We ran DFT (PBEsol) on the Ni3Sn2Sb2 (110) surface in C2/m, No. 12 (11.4 Å film) and found that its average nearest-neighbour interatomic distance is 2.521 Å, its z_max − z_min of the slab's atomic positions is 10.70 Å and its minimum distance between any two atoms is 2.461 Å.
When a sheet of α-PtO2 in P-3m1 (4 layers) is calculated with r2SCAN+D3(BJ), the average nearest-neighbour interatomic distance is 2.034 Å, the thickness between the outermost atoms is 14.22 Å and the mean spacing of neighbouring layers is 4.112 Å.